First-principles data

When the gas-phase reaction Al(CH3)3 + cyclo[NHSiH2NHSiH2] → Al(NHSiH2NHSiH2CH3)(CH3)2 (second reactant: a molecular model of a silazane ring of two Si; surface modeled: silicon nitride) is calculated with transition-state theory with Eckart tunneling on ωB97M-V//ωB97X-D3(BJ) (remark: not checked against measurements; a structure keeps a stray imaginary mode; overstated, as the saddle lies below the reactants), the base-10 logarithm of the high-pressure-limit probability of reaction per collision at 100 °C is -2.8, the base-10 logarithm of the high-pressure-limit probability of reaction per collision at 200 °C is -3.5, the base-10 logarithm of the high-pressure-limit probability of reaction per collision at 300 °C is -3.9 and the base-10 logarithm of the high-pressure-limit probability of reaction per collision at 400 °C is -4.2.